formula & symmetry & system & functional & remark & result \\
\hline
product complex (PC) for the ligand exchange SnCl₂(g) + Zn(C₂H₅)₂(g) → Sn(C₂H₅)Cl(g) + Zn(C₂H₅)Cl(g) & - & calculated as a singlet & ωB97X-D3(BJ) & - & r(Zn–Cl) for the bond made in the reaction 2.32 Å; Mayer bond index of the Zn-Cl bond that the reaction creates 0.56 \\
aqueous Ga–O cleavage reaction between NH₂OH (reacting at its O site) and Ga(OH)₂(H₂O)-OGa(OH)₂(H₂O) (a molecular model of Ga₂O₃) & - & 3 additional explicit water molecules, 1 M etchant, pathway in which the metal first binds the incoming group & PBE0-D3(BJ)/SMD//B3LYP-D4 & this method missed its lab check; the metal has fewer neighbors than in many solids, so may react far more easily than its film; the metal may hold too few waters; ωB97M-V's barriers on metals are below measured ones; forms with a further bridge, which can be much lower, were left out & effective activation Gibbs energy at 25 °C (maximum rise above the lowest preceding minimum, reactants included) 41.0 kJ mol⁻¹; log10 of the pseudo-first-order Eyring rate constant per bond in s⁻¹ at 25 °C and 1 mol/L etchant 5.6 \\
gas-phase reaction MoOCl4 + Si(NH2)(OSiH3)3 → Mo(OSi(OSiH3)3)(NH2)Cl4 & - & second reactant: a molecular model of an amino group on oxide; surface modeled: silicon oxynitride & PW6B95-D3(BJ)//ωB97X-D3(BJ) & not checked against measurements & heat of reaction ΔH at 298 K -25.7 kJ mol⁻¹ \\
oxidative addition reaction Rh(Me-amd)(CO)(g) + SiH₄(g) → RhH(Me-amd)(SiH₃)(CO)(g) & - & Me-amd: N,N'-dimethylacetamidinate & PW6B95-D3(BJ)//ωB97X-D3(BJ) & the same calculation in ωB97M-V missed its lab check on transition metals' reaction enthalpies; the bond is only partly broken in the product & heat of reaction ΔH at 298 K -150.9 kJ mol⁻¹ \\
[La(C₄H₄O₆)(H₂O)₇]⁺ in aqueous solution & - & capped square antiprismatic, singlet, ligand bound by 2 carboxyl O, protonated at alcohol O ×2; ligand, in any protonation state: L-tartrate & B3LYP-D4/C-PCM with no outer waters & - & shortest La–O bond distance to the ligand's carboxyl O 2.561 Å; longest La–O(carboxyl) bond length 2.614 Å; minimum La–O(H2O) bond distance 2.658 Å; length of the longest lanthanum–water bond 2.694 Å \\
SrPt3Al2 & P6/mmm & - & TASK & not checked against measurements; the lattice has imaginary phonons at 295 K in one or more functionals & a-axis ρ₀λ figure of merit in the constant-mean-free-path approximation 32.0 ×10⁻¹⁶ Ω m²; (ρ₀λ)_c, constant mean free path 7.06 ×10⁻¹⁶ Ω m²; directionally averaged resistivity–mean free path product, constant-λ approximation 14.7 ×10⁻¹⁶ Ω m² \\
calcium-doped ZrO₂ in the polar Pca2_1 phase, Ca on 6.25% of cation sites with compensating V_O on 3.12% of O sites & - & stress-free, one Zr₃₀Ca₂O₆₂ SQS, homogeneous ferroelectric reversal, oxygen shifting across the cation planes via the Pbcm phase & HSE06 on r2SCAN+rVV10 geometries & not checked against measurements; the polar phase is strongly distorted & polarization switching barrier 180.5 meV per formula unit \\
slab model of the orthorhombic Pca21 ZrO₂ (001) surface (free-standing, 6 cation layers) & - & polar axis: c, supercell: 1×2, negative-to-positive face transfer: 1 O²⁻ per 53 Å² & PBEsol on r2SCAN+rVV10 geometries & not checked against measurements & surface energy (mean of both faces) 1.77 J m-2; excess energy over the monoclinic bulk crystal (space group P21/c) 543.5 meV per cation; parent-crystal ΔE vs. bulk monoclinic (P21/c) 52.3 meV per cation; electron potential energy in vacuum outside the positive polar surface minus that outside the negative one -0.57 eV \\
zinc-blende AlAs & F-43m & interstitial Si & r2SCAN meta-GGA & - & Q_Bader(Si), q = +2 0.06 e; Q_Bader(Si), q = +1 -0.33 e; Q_Bader(Si), q = 0 -0.53 e; Q_Bader(Si), q = -1 -1.13 e \\
hydroxylated m-HfO₂(-111) with 2.3 terminal and 2.3 bridging OH groups per nm² & - & reaction (O)2HfCl2* + H2O → (O)2HfCl(OH)* + HCl (co-reactant's ligand exchange; following O-H* + HfCl4 → O-HfCl3* + HCl and then O-H* + O-HfCl3* → (O)2HfCl2* + HCl; the grafted Hf is bonded to two O of the surface), surface cell area 1.31 nm² & rev-vdW-DF2//r2SCAN+rVV10 & r2SCAN+rVV10 missed its lab check on barriers; a higher saddle may lie on the way; the products lie above the transition state; the reference surface relaxed to a lower form; the saddle covers only part of the step & energy barrier measured from the adsorbed state 1.32 eV; transition-state energy relative to the separated reactants -0.10 eV; Ea,overall incl. desorption (largest energy increase from any state to a later one) 1.80 eV \\
SiO2 on Si0.5Ge0.5(001) strained to Si & - & O atom (bonded to 2 Si at 1.57 to 1.75 Å with an angle of 136°; 2.3 Å from the defect's centre; 3.1 Å into the amorphous SiO2 from the interface) at interstitial H (charge -1; 4.5 Å into the amorphous SiO2 from the interface) in a stack & PBEsol ΔSCF on HSE06 geometries & atoms' shifts narrowly missed their lab check; one small model of the interface; the alloy is an ordered stand-in & change in the same atom's O 1s binding energy on introducing the defect -2.53 eV; O 1s chemical shift due to initial-state effects, relative to the same atom in the defect-free system -2.22 eV; ΔEB^final(O 1s), screening term only, vs. the same atom without the defect -0.31 eV \\
amorphous Al₂O₃ film surface with an areal OH density of 7.2/nm² & - & reaction O-H* + MoO2Cl2 → O-MoO2Cl* + HCl at a full inhibitor layer of tris(dimethylamino)(methyl)silane (bound by SiMe(NMe2)3 + H* → SiC5H15N2* + C2H7N; 1.8 per nm²), 1.11 nm² surface unit cell & HSE06-D3(BJ)//r2SCAN+rVV10 & not checked against measurements; one patch of a glass that a learned potential made; other bonds change too; the slab has a lower form & transition-state energy relative to the separated reactants -0.13 eV; reaction barrier from the adsorbed state 1.14 eV; reaction energy before product desorption, relative to the separated reactants -0.53 eV; reaction energy including product desorption, relative to the separated reactants -0.30 eV \\
an N dangling bond (backed by two Si) near the interface of nitrided SiO2 on Si(001) & - & 1.9 Å into the amorphous SiO2 from interface 2, total charge -1, reaction: N-H → bare N + H in a nearby bond & r2SCAN meta-GGA & one path at one site in one model; the products have a lower arrangement; not checked against measurements & energy of the final state relative to the neutral passivated site alone and an electron at the conduction edge of Si 3.26 eV \\
Si(100)-(2×1) slab with one NH₂ at the same end of every dimer in a row and one H at the opposite end & - & O atom (in ClMoO2; bonded to Mo; one of 2 alike) of the adsorbed product of the step N-H* + MoO2Cl2 → N-MoO2Cl* + HCl, adsorbate coverage of 0.85 per nm² & PBEsol ΔSCF on r2SCAN+rVV10 geometries & its lab check passed, but had no case like this; the product may have lower forms; less sure, as electrons probably drifted into a level that the hole pulls down & O 1s BE (vs. E_vac of the adsorbate-free surface, one-point calibration to experiment) 535.09 eV \\
amorphous MoO₃ with 4.1 × 10¹⁴ OH/cm² (model of Mo native oxide) & - & reaction O-H* + MoCl5 → O-MoCl4* + HCl at a full inhibitor layer of ethanol (bound by EtOH + OH* → C2H5O* + H2O; 3.4 per nm²), 1.46 nm² slab cell, gas phase at 10 Pa & transition-state theory on optB88-vdW//r2SCAN+rVV10 & not checked against measurements; from a constrained structure, not a true saddle; one patch of a glass that a learned potential made; the products lie above the transition state; with estimated vibrations & log10 of net reaction events per site per second at 250 °C, disregarding competing reactions 3.9; log10 of net reaction events per site per second at 400 °C, disregarding competing reactions 3.5; log10 of net reaction events per site per second at 550 °C, disregarding competing reactions 3.0 \\
gaseous RuH(PF3) & - & name: hydrido(trifluorophosphine)ruthenium & ωB97M-V//ωB97X-D3(BJ) & - & ruthenium 5s content of the orbital containing the added electron in the relaxed negative ion 47 %; ruthenium 4d content of the orbital containing the added electron in the relaxed negative ion 47 %; excess-electron orbital RMS radius (optimised anion) 1.8 Å \\
solution-phase equilibrium [Co(H₂O₂)(O₂)(H₂O)₄]⁺ ⇄ [Co(HO₂)(O₂)(H₂O)₄] + H⁺ (solvent: water) & - & ligand, in any protonation state: peroxide & PBE0-D3(BJ)/SMD//B3LYP-D4 with 12 explicit outer waters & the same calculation in ωB97M-V/SMD missed its lab check; the method's mean absolute error on like measurements is 2.2 log units; a ligand is largely a radical, so the oxidation state is only formal & acid dissociation constant (pKa) at 25 °C 5.1 \\
reaction RuCl2(CO)3(g) + 3 [Al(CH3)2Cl]2(g) → RuAl2(s) + 4 Al(CH3)Cl2(g) + 3 CO(g) + 8 CH3(g) & - & - & rev-vdW-DF2 & this method missed its lab check, putting depositions too far uphill & ZPE-uncorrected reaction energy (electronic energies only) 16.70 eV; reaction free energy ΔG(T = 200 °C, pi = 1 bar for each gas) 7.95 eV; reaction free energy ΔG(T = 300 °C, pi = 1 bar for each gas) 6.36 eV; reaction free energy ΔG(T = 400 °C, pi = 1 bar for each gas) 4.78 eV \\
w-GaN:Y with Y at 16.7% of cation sites & - & fully relaxed Ga₄₀Y₈N₄₈ supercell, one special quasi-random structure & HSE06 hybrid DFT & this method missed its lab check & calculated bandgap energy (counting any defect levels) 3.13 eV \\
gas-phase reaction Ru(C6H6)(chd) → Ru(chd) + C6H6 & - & chd: 1,3-cyclohexadiene & a collision-limit estimate on ωB97M(2)//PBE0-D3(BJ) & not checked against measurements; far from the other functionals & upper-bound log10 k(p→∞) at 200 °C, with k in s⁻¹ -20.2; upper-bound log10 k(p→∞) at 300 °C, with k in s⁻¹ -13.4; upper-bound log10 k(p→∞) at 400 °C, with k in s⁻¹ -8.6 \\
I⁻ formation from gaseous RuOI by electron-induced ion-pair dissociation, leaving RuO⁺ & - & - & PBE0-D3(BJ)//ωB97X-D3(BJ) & not checked against measurements; a ground state's spin is unsure & thermodynamic threshold energy at 0 K 8.39 eV \\
ZrO₂ (polar orthorhombic, Pca2_1) co-doped with Al on 3.12% and Ga on 3.12% of cation sites, with charge-compensating vacancies on 1.56% of the O sublattice & - & no applied stress, random alloy modelled by one Zr₃₀AlGaO₆₃ SQS, single-domain, axis convention: 1 the longest axis, 3 parallel to P on the fluorite-referenced branch & DFT-LDA & not checked against measurements & elastic stiffness coefficient c11 (Voigt notation) 341 GPa; elastic stiffness coefficient c22 (Voigt notation) 386 GPa; elastic stiffness coefficient c33 (Voigt notation) 385 GPa; elastic stiffness coefficient c23 (Voigt notation) 134 GPa; elastic stiffness coefficient c13 (Voigt notation) 112 GPa; elastic stiffness coefficient c12 (Voigt notation) 144 GPa \\
P in the symmetric tilt Σ3(112)/[1-10] GB of fcc Cu & - & solute on the Cu site 1.1 Å away from the interface plane, boundary area of 0.63 nm² per solute atom & r2SCAN meta-GGA & this method missed its lab check & E_seg relative to a substitutional site in bulk Cu (negative if bound) -0.32 eV \\
amorphous In-Ga-Zn oxide (In:Ga:Zn = 10:1:1) & - & O atom (bonded to 3 In and 1 Ga; 3.52 Å from the defect) at an O vacancy (charge +2; the missing O was bonded to 3 In and 1 Zn; nearest metals Zn at 2.1 Å, In at 2.2 Å, In at 2.3 Å, In at 2.3 Å and Ga at 3.4 Å) & HSE06 on r2SCAN geometries & such values missed their lab check; a learned potential made the glass & ¹⁷O C_Q -2.68 MHz \\